## NiCuIO6 (No. 102)
r²SCAN results
electrons per atom (filled shells, O 2p): 4.9
band centre from the Fermi level (filled shells, O 2p): -3.62 eV

## CsC4O3N2H4I (No. 2)
r²SCAN results
elastic constant (C45): 0.3 GPa
elastic constant (C46): 1.1 GPa
elastic constant (C56): 0.1 GPa

## C18H13N3 (No. 2)
r2SCAN+rVV10 results
mean electron mass: 8.00 m_e

## SnZnLa2Se5 (No. 36)
r2SCAN+rVV10 shifted to the HSE06 gap results
calculated onset above band gap: 0.60 eV
onset of direct absorption at 10 per μm: 2.29 eV
direct absorption at 589 nm: 5.2 per μm
efficiency of an ideal solar cell 0.5 μm thick by direct absorption: 16.3 %

## PdYB4 (No. 139)
r²SCAN results
remark: metallic, and in good metals electrons carry most of the heat
bulk over shear modulus: 1.64
longitudinal sound speed: 7.59 km/s
transverse sound speed: 4.40 km/s
mean sound speed: 4.88 km/s
Debye temperature: 654 K
minimum lattice thermal conductivity: 1.8 W/(m K)

## Tc2NiRbO8 (No. 12)
r2SCAN+U results
energy of formation: -1.67 eV/atom

## SrGeTeO6 (No. 163)
r²SCAN results
mean Bader charge (Sr): 1.72 e
mean Bader charge (Ge): 2.53 e
mean Bader charge (Te): 3.42 e
mean Bader charge (O): -1.28 e

## Ni2Co3Fe3 (No. 71)
r²SCAN results
unscreened plasma energy of free electrons: 6.43 eV
least unscreened plasma energy over polarisations: 6.31 eV
lowest plasmon: 15.25 eV
plasmonic quality −ε1/ε2 at 633 nm: 0.12
sunlight absorbed by an opaque piece: 36 %
daylight through a 10 nm film: 22 %

## AgScC2O6 (No. 15)
r2SCAN with spin–orbit coupling results
valence spin splitting: 0.00 meV
valence spin splitting coefficient α: 0.00 eV Å
conduction spin splitting: 0.00 meV
conduction spin splitting coefficient α: 0.00 eV Å

## Ga8InMg3 (No. 156)
r²SCAN results
unscreened plasma energy of free electrons: 6.94 eV
least unscreened plasma energy over polarisations: 4.86 eV
lowest plasmon: 13.12 eV
plasmonic quality −ε1/ε2 at 633 nm: 1.4
sunlight absorbed by an opaque piece: 14 %
daylight through a 10 nm film: 9 %

## gamma-MoNa2O4
r2SCAN shifted to the HSE06 gap results
refractive index at long wavelengths: 1.78
electronic permittivity: 3.18
refractive index at 589 nm: 1.82
birefringence at long wavelengths: 0.069
birefringence at 589 nm: 0.074
Abbe number: 33
experimental value: MoNa2O4 (Fd-3m): refractive index = 1.714

## SnInNb6 (No. 38)
r²SCAN results
interband ε2 (0.5 eV): 53
interband ε2 (0.75 eV): 63
interband ε2 (1 eV): 48
interband ε2 (1.25 eV): 42
interband ε2 (1.5 eV): 35
interband ε2 (2 eV): 23

## Th2Zn17-type Co17Gd2
r²SCAN results
mean Bader charge (Gd): 1.51 e
mean Bader charge (Co): -0.18 e

## Be3Ca2Cs2F12 (No. 198)
r²SCAN results
bulk over shear modulus: 1.55
longitudinal sound speed: 4.07 km/s
transverse sound speed: 2.40 km/s
mean sound speed: 2.66 km/s
Debye temperature: 315 K
minimum lattice thermal conductivity: 0.78 W/(m K)

## C12H24B2F8GdNa5O21 (R32)
HSE results
calculated band gap: 6.99 eV

## Sn2Te3 (No. 62)
r2SCAN+rVV10 results
energy above hull: 103 meV/atom
cohesive energy: 3.02 eV/atom
density: 6.09 g/cm³
formation energy with spin-orbit coupling: -0.123 eV/atom

## Ti3PtBa4O12 (No. 156)
r²SCAN results
electron density of states mass: 4.0 m_e
effective density of conduction states at 300 K: 2e+20 per cm³
distance to the next conduction band: 0.00 eV
hole mass: 7.6 m_e
hole density of states mass: 8.2 m_e
effective density of valence states at 300 K: 5.9e+20 per cm³

## Zn3Ag2Pd (No. 123)
r²SCAN results
shear modulus: 28.8 GPa
Young's modulus: 80.0 GPa
Poisson ratio: 0.39
density: 9.55 g/cm³
hydrostatic bulk modulus: 118 GPa
universal anisotropy index: 8.9

## C2H5N3OS (No. 14)
r2SCAN+rVV10 results
distance to the next valence band: 0.00 eV

## Ac5As2O10Cl (No. 12)
r²SCAN results
electron mass (at 21° from [101]): 0.77 m_e
electron mass (along b): 0.82 m_e
electron mass (along [10−1]): 0.84 m_e

## NpLiNSe (No. 166)
r2SCAN shifted to the HSE06 gap results
refractive index at 589 nm (across c): 3.80
refractive index at 589 nm (along c): 2.93

## Pt3Ni2Sr (No. 191)
r²SCAN results
states at Fermi level with spin-orbit coupling: 0.61 per eV per atom

## HgTi (No. 123)
r²SCAN results
reflectance (450 nm): 44 %
reflectance (550 nm): 50 %
reflectance (633 nm): 51 %
reflectance (650 nm): 51 %

## Nb2ScB4 (No. 71)
r²SCAN results
mean Bader charge (Sc): 1.57 e
mean Bader charge (Nb): 1.10 e
mean Bader charge (B): -0.94 e